Simulation summary

With r²SCAN+rVV10 with HSE06 band edges, we obtain for a CaO2 (001) (I4/mmm)/MgH2 (100) (P42/mnm) stack a valence offset (film less substrate) of -0.260 eV and a conduction offset (film less substrate) of -0.0298 eV.
Calculations on Pnnm CaCl2(010) on P42/ncm AuI(001), fit 2 with r²SCAN+rVV10 with HSE06 band edges yield a valence offset (film less substrate) of -3.56 eV and a conduction offset (film less substrate) of 1.38 eV.
With r²SCAN+rVV10 with HSE06 band edges, we obtain for Fm-3m Pt(111) on P-3m1 HfS2(0001) (remark: this method failed a lab check: a barrier's change between two metals on one substrate) an electron barrier of 0.389 eV and a hole barrier of 1.46 eV.
Calculations on a CuAlS2 (110) (I-42d)/CdS (110) (F-43m) stack with r²SCAN+rVV10 with HSE06 band edges yield a valence offset (film less substrate) of 0.885 eV and a conduction offset (film less substrate) of 1.91 eV.
With r²SCAN+rVV10, we obtain for MgF2 (101) (P42/mnm) grown on PbSb2O6 (11-20) (P-31m) a work of separation of 0.848 J/m², a shortest distance across of 2.01 Å and an interface dipole of 0.442 eV.
Calculations on a Pt (111) (Fm-3m)/YAlO3 (110) (Pnma) Schottky contact, lattice match 3 with r²SCAN+rVV10 with HSE06 band edges (remark: this method failed a lab check: a barrier's change between two metals on one substrate) yield an electron barrier of 4.12 eV and a hole barrier of 3.23 eV.
Calculations on VTc (100) (Pm-3m) grown on SnO2 (110) (P42/mnm) with r²SCAN+rVV10 yield a shortest distance across of 1.83 Å and an interface dipole of -1.83 eV.
With r²SCAN+rVV10, we obtain for P63/mmc Al5C3N(0001) on F-43m GaN(111)A a work of separation of 2.55 J/m², a shortest distance across of 2.04 Å and an interface dipole of -0.264 eV.